{"compound": "Ta4SbAs3", "space_group": "Pmm2", "method": "r²SCAN", "magnetic moment per atom [μ_B/atom]": 0.00}
{"compound": "Cl5Cs3Ni", "space_group": "Cmcm", "method": "r2SCAN+U", "magnetic moment per atom [μ_B/atom]": 0.00}
{"compound": "hexagonal AsPd2", "method": "r2SCAN+rVV10", "magnetic moment per atom [μ_B/atom]": 0.00}
{"compound": "InAlSb2", "space_group": "I-42d", "method": "HSEsol", "magnetic moment per atom [μ_B/atom]": 0.00}
{"compound": "CaF2", "space_group": "P4/nmm", "method": "PBE", "magnetic moment per atom [μ_B/atom]": 0.00}
{"compound": "CF5NS2", "space_group": "P-1", "method": "r2SCAN+D4", "magnetic moment per atom [μ_B/atom]": 0.00}
{"compound": "B2LuRu", "space_group": "Pnma", "method": "r²SCAN", "magnetic moment per atom [μ_B/atom]": 0.00}
{"compound": "B4NpRe", "space_group": "Pbam", "method": "r²SCAN", "remark": "the magnetic order is undecided", "magnetic moment per atom [μ_B/atom]": 0.50}
{"compound": "CoPW", "space_group": "P-62m", "method": "PBE", "magnetic moment per atom [μ_B/atom]": 0.00}
{"compound": "La3Nd2Sb3", "space_group": "P6_3/mcm", "method": "PBE", "remark": "4f moments left out", "magnetic moment per atom [μ_B/atom]": 0.00}
{"compound": "Li7Sc2Zn3", "space_group": "P4/mmm", "method": "PBE", "magnetic moment per atom [μ_B/atom]": 0.00}
{"compound": "B2Ni3PTa3", "space_group": "P-62m", "method": "PBE", "magnetic moment per atom [μ_B/atom]": 0.00}
{"compound": "F6K2Si", "space_group": "P-3m1", "method": "HSE06", "magnetic moment per atom [μ_B/atom]": 0.00}
{"compound": "Zr5TiO2", "space_group": "P21", "method": "r²SCAN", "magnetic moment per atom [μ_B/atom]": 0.00}
{"compound": "B10Er3V2", "space_group": "P6/mmm", "method": "PBE", "remark": "4f moments left out", "magnetic moment per atom [μ_B/atom]": 0.00}
{"compound": "Cs2O5PdTe", "space_group": "C2/m", "method": "r²SCAN", "magnetic moment per atom [μ_B/atom]": 0.00}